Within r²SCAN+rVV10 with HSE06 band edges, CoAl(110)/Ba2MgWO6(110) (remark: this method failed a lab check: a barrier's change between two metals on one substrate) is found to have an n-type Schottky barrier of 0.25 eV and a p-type Schottky barrier of 4.04 eV. amorphous Ta0.8Hf0.2O2.4 on GaN was studied in r²SCAN with hybrid band edges (remark: a learned potential made the glass; this method failed a lab check: barrier for electrons), where its conduction band offset (CBO, Ta0.8Hf0.2O2.4 relative to GaN) equals 1.303 eV.